Calculated properties

At the ωB97M-V/SMD//B3LYP-D4 with 12 explicit outer waters and a learned potential's vibrations level, the aqueous conversion of [CeF4(OH)(H2O)2]⁻ (pentagonal bipyramidal, singlet) to [CeF4(OH)(H2O)]⁻ (octahedral, singlet) (balancing H2O in the liquid state) (remark: not checked against measurements; unsure by about 10 kJ/mol) shows a ΔG° at 25 °C of 12.0 kJ/mol.
According to PBEsol with a finer k-mesh on r2SCAN+rVV10 geometries, tetragonal (P4mm) PbZr₀.₅Ti₀.₅O₃(001) sandwiched between short-circuited Pt(001) electrodes (16 cation planes thick, ending in (Zr,Ti)O2 below and PbO above, ordered alloy, fcc Pt strained to fit the film, abrupt single-domain model, at the top electrode) (remark: the same calculation in r2SCAN+rVV10 missed its lab check; includes any change in the interface's bonding) has an electron barrier change ΔΦn upon polarization switching (away from the electrode minus toward it) of 0.68 eV.
At the LC-ωPBE-D3(BJ)/SMD//B3LYP-D4 level, the aqueous cleavage of the Si-O bond of Si(OH)2F-OH by H3PO4 with H3O⁺ (3 further explicit waters, etchant at 1 mol/L, its parts already together, associative path) (remark: this method missed its lab check; the change with temperature is unreliable) shows a per-bond log10 TST rate (rate in s⁻¹) for 1 M preassociated etchant at T = 80 °C of 3.8 and a per-bond log10 TST rate (rate in s⁻¹) for 1 M preassociated etchant at T = 160 °C of 3.5.
According to r2SCAN, Si (Fd-3m) doped with 1.56 at.% substitutional O (7.7×10²⁰ cm⁻³) (ordered uncharged dopants of point symmetry mm2, r2SCAN-optimized lattice of the undoped material, spin-orbit effects ignored) (remark: not checked against measurements; other states lie between the host-like edges) has a theoretical doped-minus-undoped band gap difference using the host-like band edges of 0.113 eV.
At the HSE06 level, a vacant O site near the interface of SiO₂ on the (001) surface of Si₀.₅Ge₀.₅ strained to Si (2.0 Å into the amorphous SiO2 from interface 1, total charge 0, reaction: Si-Si + HF → Si-F + H-Si) (remark: one path at one site in one model; an end point may not be fully relaxed; not checked against measurements) shows an EIS relative to neutral site + HF(g) of 0.00 eV.
At the r2SCAN level, an H atom (neighbours Zn at 1.74 Å (which has 4 O), In at 2.15 Å (4 O), In at 2.21 Å (4 O); nearest O at 2.53 and 2.56 Å) at an O vacancy holding one H (charge +1; as H on metal; the missing O was bonded to 4 In and 1 Zn; nearest metals Zn at 2.1 Å, In at 2.3 Å, In at 2.3 Å, In at 2.5 Å and In at 2.7 Å) in amorphous oxide of In and Zn in the atomic ratio 2:1 (remark: such values missed their lab check, which had only other elements; a learned potential made the glass) shows a C_Q (e²qQ/h) of ²H of 0.022 MHz and a ηQ of 0.64.
According to r2SCAN, an In atom (neighbours O at 2.03, 2.07, 2.08, 2.14 and 2.32 Å; nearest metal Ga at 2.99 Å; 2.76 Å from the defect) at interstitial H (charge +1; as a hydroxyl; nearest metals Ga at 2.5 Å, Ga at 2.6 Å, In at 2.8 Å, Ga at 2.8 Å and In at 2.9 Å) in amorphous oxide of In and Ga in the atomic ratio 1:5 (remark: not checked against measurements; a learned potential made the glass; without the cell's charged background, about 0.2 eV higher per unit of positive charge; with the core hole its sign may differ) has an initial-state contribution to the In 1s binding energy shift from the average over In atoms in the defect-free film of 0.27 eV and an In 1s binding energy shift without final-state effects, relative to the same atom in the absence of the defect of 0.45 eV.
At the r2SCAN-D4/SMD//B3LYP-D4 level, Si–O bond cleavage in the hafnium silicate cluster model Si(OH)₃–OHf(OH)₃ by F⁻ in aqueous solution (with 3 extra explicit water molecules and 1 M etchant, via an associative route) (remark: this method missed its lab check; the metal has fewer neighbors than in many solids, so may react far more easily than its film; the metal may hold too few waters; forms with a further bridge, which can be much lower, were left out) shows a ΔG‡ at 25 °C (maximum rise in G from the reactants or any prior minimum) of 55.2 kJ/mol and a log10 of the pseudo-first-order Eyring rate constant per bond in s⁻¹ at 25 °C and 1 mol/L etchant of 3.1.
According to r2SCAN, a Ga atom (bonded to 5 O; 3.87 Å from the defect) at interstitial H (charge -1; as a hydroxyl; nearest metals Ga at 2.4 Å, Zn at 2.5 Å, Ga at 2.8 Å, In at 2.8 Å and Zn at 3.0 Å) in amorphous 1:4:1 indium-gallium-zinc oxide (remark: not checked against measurements; a learned potential made the glass; metals trap two of the electrons, and in HSE06 such forms are almost never as stable as charge +1; without the cell's charged background, about 0.2 eV higher per unit of positive charge; with the core hole its sign may differ) has an initial-state contribution to the Ga 1s binding energy shift from the average over Ga atoms in the defect-free film of 0.04 eV and a Ga 1s binding energy shift without final-state effects, relative to the same atom in the absence of the defect of -0.04 eV.
At the r2SCAN level, cubic AlAs (aluminium arsenide) (F4̄3m, cubic) (under [111] uniaxial compressive stress) (remark: past the first instability in r2SCAN) shows a volumetric strain (expansion positive) under 20% compressive strain of -11.4 %, a volumetric strain (expansion positive) under 22% compressive strain of -12.6 %, a volumetric strain (expansion positive) under 23.1% compressive strain of -13.3 %, a volumetric strain (expansion positive) under 24% compressive strain of -13.7 %, a volumetric strain (expansion positive) under 25% compressive strain of -14.2 % and a volumetric strain (expansion positive) under 26% compressive strain of -14.7 %.
According to r2SCAN, Hf on Ga's site next to interstitial O in β-Ga2O3 (C2/m) (charge +1, at a 6-fold site of Ga and a 3-fold site of O, C1 symmetry, atom: the defect's O, with 1 O, 1 Ga and 1 Hf as neighbours) has a largest wavenumber from the one-atom partial Hessian (rest of the lattice frozen) of 563 cm^-1, a single-atom vibrational frequency along the axis of intermediate stiffness with all other atoms frozen of 471 cm^-1 and an Einstein wavenumber along the softest principal axis (all other atoms fixed) of 315 cm^-1.
At the r2SCAN ΔSCF on r2SCAN+rVV10 geometries level, a C atom (bonded to H and 2 N; C-N 1.32 to 1.34 Å) of intact adsorbed 1,2,4-triazole on bare Co(0001) slab (at a coverage of 1.19/nm²) (remark: not checked against measurements) shows an initial-state part of the C 1s shift (relative to C bonded to H and 2 N in gaseous triazole, 1.32 and 1.34 Å from its heavy neighbours, after adding the adsorbate-free surface's work function) of 1.46 eV.